(100)-oriented orthorhombic Rh₃Ta₂ surface [Fdd2, orthorhombic], 9.4 Å thin film by DFT-r2SCAN => electronic DOS in a window of about ±0.2 eV centered on the Fermi energy 0.849 states/eV per atom
S₃Sr, film with its surfaces parallel to the (100) planes, ≈13 Å thick, S → Te substitution at the outermost S sites by vdW-DF-cx => EA 4.0 eV